DFT results

DFT-LDA predicts that Zn6SeS2Te3 in P31m, no. 157 has a calculated bandgap of 0.36 eV.
r2SCAN meta-GGA gives WMoCo5Ir in Amm2 a calculated bandgap of 0.00 eV.
revPBE gives AlBaSiH in P3m1, no. 156 (+0.5% biaxial strain in the (0001) plane) a calculated bandgap of 0.72 eV.
rSCAN gives SrAl2TiO6 in R32 (at 7.5 GPa) a calculated bandgap of 2.21 eV.
WC predicts that WTiCrN3 in P-3m1, no. 164 has a calculated bandgap of 0.00 eV.
DFT-LDA gives CsLaAl2Ge2 in Pmm2 a calculated bandgap of 0.00 eV.
HSE06 hybrid DFT predicts that a sheet of Sc2CdSe4 has a calculated bandgap of 2.08 eV.
GGA-PBEsol predicts that GaAl5N6 in P3m1, no. 156 has a calculated bandgap of 3.40 eV.
rVV10 gives In2Cu3Ni3 in R3m, no. 160 (at 3 GPa) a calculated bandgap of 0.00 eV.
optB88-vdW gives Li2ClBr in P3m1 a calculated bandgap of 5.03 eV.
GW (G0W0 from PBE) predicts that rock-salt CsBr in Fm-3m, no. 225 has a calculated bandgap of 6.98 eV. As measured, CsBr (Pm-3m) has a band gap of 7.18 eV.
PBE+U gives ordered Mg0.5Zn0.5O in P3m1, no. 156 a calculated bandgap of 2.26 eV. Experiment gives Mg0.5Zn0.5O (alloy) a band gap of 4.5 eV (film).
HSEsol gives AlBN2 in P-6m2, no. 187 a calculated bandgap of 3.61 eV.
RPBE gives rock-salt AgCl in Fm-3m, no. 225 a calculated bandgap of 1.04 eV. Experimentally, it has a band gap of 3.25 eV (NaCl structure, indirect, at low temperature).
LDA (VWN) predicts that Na3BrI2 in P4/mmm, no. 123 has a calculated bandgap of 1.87 eV.
DFT-LDA predicts that TiCaO2S in P4/mmm, no. 123 has a calculated bandgap of 0.82 eV.
LAK predicts that ZrVCSn in Pmm2 has a calculated bandgap of 0.00 eV.
HSE06@PBE gives β-Si3N4 (+2% biaxial strain in the (0001) plane) a calculated bandgap of 5.67 eV. When unstrained Si3N4 (amorphous) is measured, the band gap is 5.0 eV (298 K).
PW91 predicts that bct In (+3.6% biaxial strain in the (001) plane) has a calculated bandgap of 0.00 eV. In experiments on unstrained In (I4/mmm), the band gap is 0 eV (a metal, no gap).
HSE06 hybrid DFT gives ordered Sc0.5In0.5N in P4/mmm, no. 123 (-0.5% uniaxial strain along [100]) a calculated bandgap of 1.67 eV.
r2SCAN meta-GGA gives AlMoTi2C2 in P6_3mc, no. 186 (at 7.5 GPa) a calculated bandgap of 0.00 eV.
GGA-PBE gives NiTiSi4 in P2/c, no. 13 (at 10 GPa) a calculated bandgap of 0.00 eV.
GGA-PBE predicts that Li2Ca4AgCd in R-3m has a calculated bandgap of 0.00 eV.
WC predicts that IrPbPAs in P3m1, no. 156 has a calculated bandgap of 0.00 eV.
r2SCAN meta-GGA predicts that Sn3CuAg2 in P6_3/mmc, no. 194 has a calculated bandgap of 0.00 eV.
HSEsol predicts that Al2B2N3Sb in P-6m2 has a calculated bandgap of 0.00 eV.
r2SCAN meta-GGA predicts that MoTiS3Se in P3m1, no. 156 has a calculated bandgap of 0.00 eV.
r2SCAN meta-GGA predicts that Si3GeO8 in Pmmm has a calculated bandgap of 4.87 eV.
AM05 gives In2Ba3O3S3 in Imm2, no. 44 a calculated bandgap of 0.73 eV.
HSE06@PBE gives α-MoTe2 (+4.5% biaxial strain in the (0001) plane, other dimensions held) a calculated bandgap of 0.81 eV. Measurements on unstrained MoTe2 (2H, P63/mmc) find a band gap of 1.0 eV.
HSE06 hybrid DFT predicts that SnTiBa2O6 in P4mm, no. 99 (+2% biaxial strain in the (001) plane) has a calculated bandgap of 3.37 eV.
PBEsol0 gives VTa3O10 in Amm2, no. 38 (on the lattice of Ta3NbO10) a calculated bandgap of 3.65 eV.